1. gallium monophosphide: G0W0 from r²SCAN onset energy of fast electron-initiated impact ionization (G0W0) 5.95 eV, calculated G0W0 band gap used for the impact ionization rates 2.41 eV, onset energy of fast impact ionization for holes (G0W0) 5.5 eV, G_0W_0 lifetime τe at E − E_CBM = 15 eV 0.51 fs [observed: band gap = 2.3 eV (zinc-blende, indirect)]
2. marcasite-type ruthenium ditelluride in Pnnm, #58, (010) surface: r2SCAN surface energy γ 1.0 J/m^2
3. manganese vanadium oxide (Mn2V3O8) in P4_332, #212: r²SCAN+U modulus of rigidity 42 GPa, Young's modulus E 114 GPa
4. intermetallic ErRhIn in P-62m, #189: r2SCAN modulus of rigidity 32 GPa, Young's modulus E 88 GPa
5. gamma-diantimony trioxide: r²SCAN with independent particles and HSE06's gap, where absorption reaches 1 per μm (remark: by direct transitions alone, 0.45 eV above the indirect gap) E(α = 1 μm⁻¹) 3.64 eV
6. magnesium indium telluride (Mg2In2Te5) in P-3m1, #164: r2SCAN ε_elec from r2SCAN 8.05
7. Pd3Pb2S2 in I213: G0W0 from r²SCAN inelastic lifetime τ of 2 eV electrons in the G0W0 approximation 11.6 fs, G0W0 electron inelastic scattering length at 2 eV 4.7 nm, G0W0 electron inelastic scattering length at 5 eV 1.4 nm, τh at 2 eV (G₀W₀) 6.8 fs, hot-hole inelastic mean free path λh at 2 eV from one-shot GW 0.65 nm
8. LaPdBi in F-43m: HSE06 average volume per atom 27 Å³ per atom
9. potassium nickel oxide (K2NiO2) in I4/mmm, #139: r²SCAN+U (remark: without scattering by spins) r2SCAN+U phonon thermal conductivity in the a direction at 300 K from Boltzmann transport theory 3.27 W/mK, lattice thermal conductivity along the b axis at 300 K (BTE, r2SCAN+U) 3.27 W/mK, κph ∥ c (300 K, BTE, r2SCAN with Hubbard U) 4.78 W/mK, lattice thermal conductivity along the most conductive direction at 300 K (BTE, r2SCAN+U) 4.78 W/mK, average κL at 300 K without isotope scattering (r2SCAN+U, phonon BTE) 3.81 W/mK
10. ytterbium difluoride in P4_2/mnm, #136: r2SCAN formation energy from the elements -3.9 eV atom⁻¹ [observed: YbF2 (Fm-3m): formation enthalpy = -1184 kJ/mol, or -4.09 eV/atom (298 K)]
11. tungsten molybdenum boride (WMoB) in Fmmm, #69: r2SCAN mass per unit volume 13.18 g/cm^3, cohesive energy 6.89 eV atom⁻¹, D(EF) 0.60 per eV per atom
12. Al2SeS in P3m1: vdW-DF-cx formation energy from the elements -0.5 eV atom⁻¹
13. scandium bismuth arsenide (Sc2BiAs) in P6_3/mmc, #194: r²SCAN+rVV10 width of the energy window where the principal components of Re ε differ in sign 0.00 eV, chroma C* 7, L* value 73, a* value -1, colour coordinate b* -7, minimum principal-axis plasma energy ħω_p,min 2.17 eV
14. sulvanite copper niobium selenide in P-43m, #215: r²SCAN+rVV10 incompressibility 42 GPa
15. KCrV2O7 in P2/c, (100) surface: r²SCAN+U (remark: may be polar) surface energy γ 1.0 J/m^2
16. bismuth scandium telluride (BiScTe3) in P2/m, #10, temperature: 300: Boltzmann equation in r²SCAN+rVV10 direction-averaged lattice contribution to the thermal conductivity at 300 K from Boltzmann transport theory at the r2SCAN level 2.28 W/mK, smallest eigenvalue of the κL tensor at 300 K (r2SCAN-BTE) 0.81 W/mK, lattice thermal conductivity anisotropy ratio κ_max/κ_min at 300 K (BTE, r2SCAN) 3.81, mean relative phonon linewidth at 300 K (BTE, r2SCAN) 2.03 %, off-diagonal share of the lattice thermal conductivity at 300 K from r2SCAN Boltzmann transport 3.78 %
17. scandium molybdenum oxide (Sc2MoO6) in P4_2/mnm, #136: derived from AMSET without the carriers' screening of phonons (r²SCAN's bands fitted to HSE06's, with spin-orbit coupling), and from the phonons' Boltzmann equation (r²SCAN) dimensionless figure of merit at 900 K, optimised over electron concentration, with the phonon thermal conductivity scaled from 300 K 0.074
18. intermetallic Ba6PtAu in P-31c, #163: r2SCAN largest local moment 0.02 Bohr magnetons, Js 0.01 T, abs(P(EF)) 2 %
19. MgZn3Se4 in I-42m: r2SCAN calculated direct band gap 2.17 eV
20. Bi4Se3Te3 in R3m, #160: AMSET without the carriers' screening of phonons (r²SCAN's bands fitted to HSE06's, with spin-orbit coupling) Fröhlich scattering fraction for holes in the impurity-free crystal at 600 K 89 %, thermoelectric power factor (PF) anisotropy ratio, best/worst axis, with hole doping optimized for the best axis (AMSET, T = 600 K) 2.8, AMSET best-axis power factor S²σ at optimal hole doping at 600 K 8.2 μW/(cm K²), electrical conductivity σ computed with AMSET for 10¹⁹ cm⁻³ hole doping at 600 K 51 S/cm, μh (p = 10¹⁹ cm⁻³, 600 K, AMSET) 14 cm²/Vs
21. yttrium selenide (Y3Se4) in C2/m, #12: r²SCAN+rVV10 transparency bandwidth above the lowest plasmon energy 1.33 eV, width of the energy window where the principal components of Re ε differ in sign 0.00 eV, chroma C* 13, L* value 46, a* value 0.00, colour coordinate b* -13
22. Fe5Co6Al in P-3m1: r2SCAN net magnetization 2.1 Bohr magnetons per atom
23. intermetallic Mg5Zn6 in Cmmm, #65: r2SCAN average volume per atom 17 Å³ per atom
24. spinel CoNi2O4 in Fd-3m, #227, wavelength: 633, thickness: 10: r2SCAN fraction of incident solar radiation absorbed by a flat surface 64 %, luminous transmittance in daylight (10 nm film) 52 %, width of the energy window where the principal components of Re ε differ in sign 0.00 eV, polarization contrast in reflectance at 633 nm 0 points